compound & symmetry & system & functional & remark & substitution energy [eV] \\
\hline
InGaAl2Sb4 & I-4 & Pb substituting for In, 1 in 5 & HSE06 & doubtful: it includes the strain energy of another functional's geometry & 1.3 \\
KZn4P3 & R-3m, #166 & arsenic-on-phosphorus substitution (As_P) (6-fold site), substituted fraction x = 1/12 & MACE-MPA-0 (machine-learned potential) & - & 0.1 \\